DFT results

With PBEsol, we obtain for the neutral Bi self-interstitial in potassium lithium bismuth oxide (KLiBi$_2$O$_6$) (No. 146) (pure-element reservoirs, 30-atom supercell) a formation energy of -2.49 eV.
With LDA, we obtain for the (11$\bar{2}$0) surface plane of Si$_3$GeSn$_2$ (No. 156) (hydrogen-terminated film, 6.3 Å thick) an ionization energy of 4.71 eV.
Calculations on PbZnSSe (No. 156) with PBEsol+D3(BJ) (remark: doubtful: it includes the strain energy of another functional's geometry) yield a formation energy of -0.45 eV per atom.
Calculations on the (010) surface plane of tantalum vanadium oxide (TaVO$_5$) (No. 11) (9.3 Å slab) with rSCAN (remark: doubtful: it includes the strain energy of another functional's geometry) yield a surface energy of 0.78 J/m².
Calculations on the (100) surface plane of Mg-Sc-Ga compound MgSc$_2$Ga$_2$ (No. 127) (3.6 Å slab) with PBEsol yield a work function of 3.49 eV.
Calculations on Ti2SnGeO8 (Immm) with r2SCAN yield a hole mass (harmonic mean over directions) of 1.629 m_e, a shear modulus (Hill average) of 114.4 GPa, a Young's modulus (Hill average) of 293.7 GPa, a highest zone-centre vibration of the computed cell of 809.7 cm⁻¹, a Poisson's ratio (Hill average) of 0.283 and a longitudinal speed of sound in a polycrystal of 8.345 km/s.
With r2SCAN, we obtain for InGaAsSb (Pmm2) an energy of mixing from In2AsSb and Ga2AsSb in the P-4m2 structure of 20.31 meV/atom.
With PBEsol, we obtain for the (11$\bar{2}$0) surface plane of CdGa$_4$As$_4$S (No. 160) (8.0 Å slab) a computed smallest direct gap of 1.333 eV.